r²SCAN predicts that LaRuIn (C2/m) has a partial DOS of La 5d states at EF per eV and La atom of 0.33, a partial DOS of La 4f states at EF per eV and La atom of 0.084, a partial DOS of Ru 4d states at EF per eV and Ru atom of 0.76, a partial DOS of In 5s states at EF per eV and In atom of 0.036 and a partial DOS of In 5p states at EF per eV and In atom of 0.55.